With GGA-PBEsol, we obtain for random substitution of copper by manganese in Cu (space group Fm-3m) (2.9 per 100 lattice sites, begun with parallel moments) (remark: from only two cells) a typical nearest-neighbor distance d(Mn–Mn) of 4.18 angstrom, a typical interatomic distance from manganese to the closest copper atom of 2.52 angstrom and a typical nearest-neighbor distance d(Cu–Cu) of 2.50 angstrom.